Computed values

B2GP-PLYP-D3(BJ)//ωB97X-D3(BJ) run on gaseous ReO2, name: rhenium dioxide (remark: not checked against measurements) finished: vertical electron affinity = 2.40 eV, adiabatic electron affinity = 2.44 eV, anion vertical detachment energy = 2.46 eV
B2GP-PLYP-D3(BJ)//ωB97X-D3(BJ) run on gaseous Mn(MeCp)(CO), name: carbonyl(methylcyclopentadienyl)manganese (remark: not checked against measurements; spin-contaminated; an electronic state is unsure) finished: vertical electron affinity = 0.01 eV